Simulation summary

| Crystal | Symmetry | Method | Remark | Mean distance from Pb to its 3 nearest neighbours [Å] |
|---|---|---|---|---|
| Ba₂PbZr₂TiO₉ | P3m1 | DFT (PBE) | doubtful | 2.603 |